Simulation summary

According to rev-vdW-DF2, gaseous Nb(hmds)(CH2tBu)2(C3H9NSi) (CH2tBu has SMILES CC(C)(C)[CH2-], C3H9NSi has SMILES C[Si](C)(C)[N-2]) (from the crystal structure (P-1, Z = 4, primitive cell), Ta-analogue packing assumed (hypothetical)) has a dipole moment of 1.40 D, a mean Nb-N bond length of 1.892 Å and a mean Nb-C bond length of 2.185 Å. At the transition-state theory on PBEsol with r2SCAN+rVV10's prefactor level, an isolated In atom on F–Si(111) with one F bonded to every outermost Si atom (remark: the same calculation in r2SCAN+rVV10 missed its lab check on barriers; an idealized termination) shows a rate per path of hopping in the easiest direction (25 °C) of 1e+10 s⁻¹ and a rate per path of hopping in the easiest direction (100 °C) of 2.7e+10 s⁻¹. According to rev-vdW-DF2, Zr(CH3O)(MeCp)2(CH3) adsorbed on Si-terminated ZrSi2(021) (axes c < a < b) has a shortest bond from adsorbate C to surface Si of 1.98 Å, a shortest bond from adsorbate C to surface Zr of 2.82 Å, a shortest bond from adsorbate H to surface Zr of 2.33 Å, a longest Zr-C bond length within the adsorbate of 2.59 Å, a longest C-C bond length within the adsorbate of 1.50 Å and a Zr-O bond length within the adsorbate of 1.92 Å. According to LAK on r2SCAN geometries, Zn2SnO4 (P4122) with Hf on 3.12% of the Zn sites (7.7×10²⁰ cm⁻³) (periodic array of neutral dopants, site beside 6 O, at the undoped r2SCAN lattice, no spin-orbit coupling) (remark: not checked against measurements) has a shift of the valence band edge on doping (aligned at the host's cores) of -0.013 eV, a spectral weight kept by the valence band edge of 86 %, a share of the valence band edge on Hf of 0.0 %, a shift of the conduction band edge on doping (aligned at the host's cores) of -0.051 eV, a spectral weight kept by the conduction band edge of 99 % and a share of the conduction band edge on Hf of 0.7 %. At the PBEsol ΔSCF on r2SCAN+rVV10 geometries level, a surface Zn atom (bonded to 3 S, and to S of the adsorbate; 2.1 Å below the adsorbate-free surface's top heavy atom) beside reacted EtSH (bonded to the surface, from which H2S came loose) on zinc-blende ZnS(110), with one H2S for each top Zn, a third of them split into SH and H (coverage 0.82 per nm²) (remark: its lab check passed, but had no case like this; the surface is metastable, as it has a lower form; other products may be lower) shows a core-level Zn 2p3/2 binding-energy shift (relative to the substrate's own line) of -0.05 eV. At the r²SCAN level, a Zn atom (bonded to 5 O; 3.08 Å from the defect) at interstitial H (charge +1; as a hydroxyl; nearest metals Zn at 2.4 Å, In at 2.5 Å, In at 2.6 Å, In at 2.7 Å and In at 3.0 Å) in a-In–Ga–Zn–O with cation ratio In:Ga:Zn = 5:1:6 (remark: not checked against measurements; a learned potential made the glass; the structure isn't a minimum in HSE06; without the cell's charged background, about 0.2 eV higher per unit of positive charge; with the core hole its sign may differ) shows an initial-state Zn 1s binding-energy shift (relative to its element's mean in the defect-free film) of -0.26 eV and an initial-state Zn 1s binding-energy shift (relative to the same atom without the defect) of 0.11 eV. At the ωB97M-V/SMD//B3LYP-D4 level, NH2O⁻ attack in aqueous solution that breaks the Si–Si bond of SiH2-Si on a (100)-type edge of a ten-atom silicon cage passivated with hydrogen (3 additional explicit water molecules, 1 M etchant, associative mechanism) (remark: this method missed its lab check; the change with temperature is unreliable) shows a Gibbs energy barrier at 80 °C (largest rise from the reactants or any minimum reached first) of 60.7 kJ/mol and a log10 of the Eyring rate per bond in s⁻¹ (80 °C, 1 mol/L of etchant) of 3.9. At the r²SCAN level, a Zn atom (bonded to 4 O; to 5 O without the defect; 2.39 Å from the defect) at an O vacancy (charge 0; the missing O was bonded to 2 Ga and 1 Zn; nearest metals Ga at 1.0 Å, Ga at 2.0 Å, Zn at 2.4 Å, Zn at 3.1 Å and Zn at 3.6 Å) in amorphous In-Ga-Zn oxide (In:Ga:Zn = 1:3:6) (remark: such values missed their lab check; a learned potential made the glass) shows a quadrupole coupling C_Q of ⁶⁷Zn of -17.0 MHz and a field-gradient asymmetry η of 0.55. According to PBEsol, a Rh monomer on Au(100) (remark: the same calculation in r2SCAN+rVV10 missed its lab check on metal adatoms; the adatom is metastable, as it's lower once it enters or rearranges the surface; functionals disagree on its spin) has an adsorption energy from the free atom (negative if bound) of -4.697 eV. At the PBEsol on r2SCAN+rVV10 geometries level, a free-standing (100) film of 6 cation layers cut from antipolar orthorhombic (Pbca) ZrO2 (indexed on a 10.1 × 5.3 × 5.1 Å cell, with 4 H2O taken up on each face per 27 Å² cell) (remark: the same calculation in r2SCAN+rVV10 missed its lab check; the bare film is only metastable) shows an energy change from the bare film (per H2O taken up, negative if favorable) of -1.157 eV. At the B3LYP-D4/C-PCM with no outer waters level, aqueous [TiO(C6H5O)(OH)3]²⁻ (distorted square pyramidal, singlet, ligand bound by 1 phenolic O; ligand, in any protonation state: phenolate) shows a bond length from Ti to the ligand's phenolic O of 2.033 Å, a bond length from Ti to oxo of 1.694 Å, a shortest bond length from Ti to hydroxide of 1.968 Å and a longest bond length from Ti to hydroxide of 1.976 Å. At the LDA on r2SCAN+rVV10 geometries level, an isolated slab with 6 metal-atom layers built from bulk ferroelectric Pca21 HfO2 in the (100) orientation (polarization along c, 1×2 supercell, unpassivated, 1 Si on Hf sites per 51 Å², in the surface cation layer) (remark: the same calculation in r2SCAN+rVV10 missed its lab check; the doped film is only metastable; includes the doped film's leaving its phase with the dopants in the middle) shows a segregation energy from the film's middle (negative if favorable) of -0.083 eV per Si. According to PW6B95-D3(BJ)//ωB97X-D3(BJ), the gas-phase oxidative addition Pt(CH3)2(CO)2 + HBr → PtH(CH3)2Br(CO)2 (remark: the same calculation in ωB97M-V missed its lab check on activation energies) has an activation enthalpy at 298 K (from separated reactants, singlet path) of 105.1 kJ/mol. According to binary-encounter-Bethe (BEB) theory on G0W0 levels//ωB97X-D3(BJ), gaseous SiOI (name: iodooxosilicon) (remark: not checked against measurements) has a total electron-impact ionization cross section at 10 eV of 0.0236 Å², a total electron-impact ionization cross section at 12 eV of 0.504 Å², a total electron-impact ionization cross section at 15 eV of 2.06 Å², a total electron-impact ionization cross section at 20 eV of 4.45 Å², a total electron-impact ionization cross section at 30 eV of 7.42 Å² and a total electron-impact ionization cross section at 50 eV of 9.49 Å². At the r2SCAN on r2SCAN+rVV10 geometries level, a surface Cu atom (bonded to 2 H and 7 Cu; 0.2 Å above the adsorbate-free surface's top heavy atom) beside the adsorbed product of the step H2 → H* + H* (H2 dissociates at a bond to H) on Cu(110) (clean surface) (θ = 0.93 nm⁻²) (remark: the product may have lower forms) shows a Bader charge of Cu (ground state) of 0.22 e and a Bader charge of Cu (with the core hole, counting its charge) of 0.72 e. At the r2SCAN+rVV10 level, Zn-doped polar orthorhombic Hf0.5Zr0.5O2 (Pca2₁) with Zn on 3.12% of cation sites and charge-compensating vacancies on 1.56% of O sites ((001) film, biaxial strain ε = -2%, one Zr16Hf15ZnO63 quasirandom cell, lowest-lying unconstrained +P to −P path found, 32 f.u.) (remark: not checked against measurements; the path passes a structure below both polar states) shows a switching barrier of 28.5 meV per formula unit. At the r2SCAN+rVV10 level, a surface O atom (bonded to H and 2 Zn; donating an H bond to O; 0.2 Å above the adsorbate-free surface's top heavy atom) beside reacted iPrOH (split into C3H7O (on Zn) and H (on O)) on hydroxylated (0001) slab of wurtzite ZnO (bridging OH: 5.6 nm⁻²) (θ = 0.92 nm⁻²) (remark: the slab has an unscreened polarization field; other products may be lower) shows a bond length O-H of 0.97 Å, a shortest bond length O-Zn of 1.98 Å, a longest bond length O-Zn of 2.06 Å and a hydrogen-bond length from H to its acceptor (donated to O) of 1.86 Å. According to rev-vdW-DF2, the band of the Si-O stretch of O bonded to Hf and Si (mixed with the Hf-O stretch of O bonded to Hf and Si; one mode per cell) at the reacting site after the step O-HfCl3* + H2Se → O-HfCl2(SeH)* + HCl (earlier: HfCl4 binds at O-H and loses Cl as HCl) on α-cristobalite SiO2(101) with a single-silanol density of 4.9 nm⁻² (cell covering 1.6 square nanometres) (remark: the product may have lower forms) has a mean length of the stretching bonds of 1.629 Å. At the RPBE//rev-vdW-DF2 level, SiH2I2 adsorbed on Si-terminated Mo3Si(110) precovered with 5.9 I per nm² (1.35 nm² cell) (remark: the same calculation in rev-vdW-DF2 missed its lab check on clean surfaces; an adsorbed state may be short-lived; it may split as it lands; it binds differently on the clean surface) shows a change in adsorption energy from the clean surface (positive if weaker) of 1.12 eV. According to optB88-vdW//rev-vdW-DF2, the reaction Ti(CH3CH(CH3)O)* + H* → Ti* + CH3CH(CH3)OH* on Si/Ti-terminated Ti5Si3(0001) (remark: this method puts whole depositions too far uphill; the program warned about an electronic state) has a reaction energy (each species adsorbed separately) of 2.51 eV. At the HSE06 on r2SCAN geometries level, an O atom (bonded to 3 In and 1 Zn; 3.11 Å from the defect) at an O vacancy (charge 0; the missing O was bonded to 2 In and 1 Ga; nearest metals In at 1.7 Å, Ga at 1.8 Å, In at 2.6 Å, Zn at 3.7 Å and Ga at 3.8 Å) in a-In–Ga–Zn–O with cation ratio In:Ga:Zn = 10:1:1 (remark: such values missed their lab check; a learned potential made the glass; the sign means little, as η is near 1) shows a quadrupole coupling C_Q of ¹⁷O of -2.86 MHz. At the r2SCAN+rVV10 level, an N atom (in C6H18N3Sn; bonded to 2 C and Sn; accepting an H bond from N) of the adsorbed product of the step N-H* + Sn(NMe2)4 → N-Sn(NMe2)3* + HNMe2 on AlN(10-10), with one NH2 on each top Al and one H on each top N (coverage 1.08 per nm²) (remark: the product may have lower forms) shows a bond length N-C of 1.46 Å, a bond length N-Sn of 2.11 Å, a hydrogen-bond length from H to its acceptor (accepted from N) of 2.14 Å and a height above the adsorbate-free surface's top heavy atom of 1.7 Å. According to PBEsol molecular dynamics, one impact of a neutral 25 eV He atom on bare (100) face of W (incidence along the surface normal, lateral distance 0.55 Å to an W atom at the top and 1.49 Å to an W atom 1.5 Å below the top, slab temperature 0 K) (remark: not checked against measurements; the slab relaxed to another structure in this functional; one trajectory, not a mean) has a number of the slab's bonds left broken of 0.00. At the HSE06 level, N(O)–Zr(La) in hexagonal lanthanum(III) oxide (No. 164) (global-minimum configuration found for each charge state) (remark: the supercell may bias an open shell's anisotropy; not checked against measurements) shows a slope of the formation energy with tensile biaxial strain in the (001) plane (charge +3, Fermi level at the valence band top) of -17 meV/%, a slope of the formation energy with tensile strain under uniaxial stress along [100] (charge +3, Fermi level at the valence band top, minimum over orientations) of -25 meV/% and a slope of the formation energy with tensile strain under uniaxial stress along [100] (charge +3, Fermi level at the valence band top, maximum over orientations) of 14 meV/%. According to ωB97X-D3(BJ), the gas-phase protolysis Ni(EtCp)2 + CH3OH → Ni(CH3O)(EtCp) + EtCpH (EtCpH: 1-ethylcyclopentadiene) has an activation entropy at 298 K and 1 bar (from separated reactants, triplet path) of -169.7 J/(mol K) and a zero-point contribution to the activation enthalpy (from separated reactants, triplet path) of -7.9 kJ/mol. At the PBEsol on HSE06 geometries level, Al on C's site next to Sn on C's site in C (Fd-3m) (charge 0, spin 1/2, about Cs symmetry, nucleus: C with 4 C at 1.52 to 1.55 Å, 4.19 Å from the atom with the most spin) shows an isotropic ¹³C hyperfine coupling a of 14.9 MHz, an axial ¹³C hyperfine coupling b (A∥ = a + 2b) of 1.06 MHz and a net spin on the atom (in its Voronoi cell) of 0.011 electrons. At the PBEsol ΔSCF on r2SCAN+rVV10 geometries level, a surface Co atom (bonded to 9 Co, and to Si of the adsorbate; level with the adsorbate-free surface's top heavy atom) beside reacted SiI4 (split into Si (on Co) and 4 × I (on Co)) on bare Co(0001) (coverage 1.19 per nm²) (remark: its lab check passed, but had no case like this; its calibration, in a metal, may not carry over; other products may be lower; about the mean of a spin-split line) shows a core-level Co 2p3/2 binding energy (from the Fermi level, calibrated to one measured line) of 778.22 eV. According to HSE06 on r2SCAN geometries, an O atom (bonded to 4 In; 3.23 Å from the defect) at two interstitial H from a split H2 (charge 0; as one H on metal and a hydroxyl; the metals nearest to either H are In at 1.7 Å, In at 2.7 Å, In at 2.8 Å, In at 2.9 Å and In at 3.2 Å) in In2O3 in the amorphous state (remark: such values missed their lab check; a learned potential made the glass; includes a lasting rearrangement of the glass) has a quadrupole coupling C_Q of ¹⁷O of -2.64 MHz. According to ωB97M-V/SMD//B3LYP-D4, the aqueous cleavage of the In-Sb bond of InCl2(H2O)-SbH2 (a cluster model of InSb) by acid hydrolysis with H3O⁺ (3 further explicit waters, etchant at 1 mol/L, hydrolysis) (remark: this method missed its lab check; the metal has fewer neighbors than in many solids, so may react far more easily than its film; the metal may hold too few waters; ωB97M-V's barriers on metals are below measured ones) has a gas-phase electronic part of the Gibbs energy barrier at 25 °C of 3.9 kJ/mol, a continuum solvation part of the Gibbs energy barrier at 25 °C of 40.9 kJ/mol, a zero-point part of the Gibbs energy barrier at 25 °C of -1.9 kJ/mol and a thermal enthalpy part of the Gibbs energy barrier at 25 °C of -3.1 kJ/mol. According to PBEsol, monoclinic (P21/c) Hf0.5Zr0.5O2 with Al on 6.25% of the cation sites and F on 3.12% of the anion sites (stress-free, one quasi-random Hf15Zr15Al2O62F2 cell) (remark: not checked against measurements) has a shortest edge of the pseudocubic cell of 5.103 Å, a middle edge of the pseudocubic cell of 5.150 Å and a longest edge of the pseudocubic cell of 5.302 Å. According to PBEsol, tetragonal (P42/nmc) HfO2 with Sc on 6.25% of the cation sites and P on 6.25% of the cation sites (stress-free, one quasi-random Hf28Sc2P2O64 cell) (remark: the same calculation in r2SCAN+rVV10 missed its lab check; the tetragonal cell is distorted, and is tetragonal only on average) has an energy relative to the polar Pca21 phase of -75.1 meV per formula unit. At the r2SCAN+rVV10 level, a single Re adatom on clean NiSi(010) (Pnma setting with b as the shortest axis) (remark: this method missed its lab check on barriers; probably depends on the cell's size; the thin slab distorts; the surface is metastable, as it has a lower form) shows a hopping diffusion barrier in the easiest direction of 2.479 eV.